DFT results

In experiments on SrCu2O2 (I41/amd), a = 5.48 Å (single crystal, X-ray diffraction). PBE gives tetragonal SrCu<sub>2</sub>O<sub>2</sub> (I4<sub>1</sub>/amd) a lattice parameter a of 5.544 Å and a unit cell dimension c of 9.887 Å.
PBE+D3(BJ) gives PdTiMoS₆ (Cm) an average layer-to-layer distance of 5.563 Å.
LDA predicts that the tetragonal YLuN<sub>2</sub>(110) surface (P4/mmm) (film 7.1 angstroms in thickness) has an electron affinity χ of 3.31 eV.
AM05 predicts that the monoclinic PtCuAl<sub>2</sub>(001) surface (P2<sub>1</sub>) (film 14.5 angstroms in thickness) has a theoretical energy gap of 0.00 eV.
PBE gives the WC-type NbN(11-20) surface (P-6m2) (film 13.3 angstroms in thickness) a γ<sub>surf</sub> of 2.85 J m⁻².
r²SCAN gives S incorporated on the N sublattice (SN) in ε-Fe<sub>3</sub>N (sublattice concentration 1/6) a density of states N(E) averaged over approximately E<sub>F</sub> ± 0.4 eV of 0.542 states/eV per atom, a degree of spin polarisation around E<sub>F</sub> of -31.67 %, a net μ<sub>spin</sub> per cell of 48.35 Bohr magnetons and a largest on-site spin moment of 2.957 Bohr magnetons.
PET-OMat-S+D3(BJ) (machine-learned potential) predicts that triclinic ordered Ga<sub>0.2</sub>Al<sub>0.8</sub>As<sub>0.2</sub>Sb<sub>0.8</sub> (P1) has a mean atomic volume of 27.7 Å³/atom.
HSE06@PBE gives the tetragonal GaPSe<sub>4</sub>(100) surface (I-4) (film 12.0 angstroms in thickness) a theoretical minimum vertical band gap of 2.262 eV.
PBE predicts that the monoclinic ordered In<sub>0.4</sub>Ga<sub>0.6</sub>P(010) surface (Cm) (film 4.0 angstroms in thickness) has an electron affinity χ of 3.62 eV.
PBE predicts that the orthorhombic Ca<sub>2</sub>Sn(001) surface (film 19.2 angstroms in thickness) has a γ<sub>surf</sub> of 0.95 J m⁻².
PBEsol predicts that the 2H-CaGe<sub>2</sub>(11-20) surface (film 8.0 angstroms in thickness) has a γ<sub>surf</sub> of 0.94 J m⁻².
PBE gives the (10-10) face of sudburyite (PdSb) (film 7.2 angstroms in thickness) a ⟨d<sub>NN</sub>⟩ of 2.705 Å, a slab thickness d between the centres of the outermost atoms of 5.635 Å and a min. internuclear distance of 2.693 Å.
r2SCAN+D4 gives the (110) surface of CdO (F-43m) (7.3 Å film) an electron affinity χ of 5.01 eV.
As measured, GdN (Fm-3m) has a = 4.99 Å (NaCl type) and a density of 9.1 g/cm³ (cubic, 298 K). PBE gives cubic GdN (Fm-3m) a lattice parameter a of 4.984 Å, a ρ of 9.191 g/cm^3, a ⟨d<sub>NN</sub>⟩ of 2.492 Å and a mean nearest-neighbour (NN) distance of gadolinium for a coordination number of 6 of 2.492 Å.
PBE gives Sc incorporated on the Ta sublattice (ScTa) (site 3 of 3) in trigonal ZrTa<sub>5</sub>C<sub>6</sub> (P-3m1) (20% Sc-doped) a density of states N(E) averaged over approximately E<sub>F</sub> ± 0.4 eV of 0.267 states/eV per atom.
PBE gives the orthorhombic ordered Ga<sub>0.5</sub>Al<sub>0.5</sub>As(010) surface (Pmc2<sub>1</sub>) (film 13.8 angstroms in thickness) (remark: doubtful: it includes the strain energy of another functional's geometry) a γ<sub>surf</sub> of 0.65 J m⁻².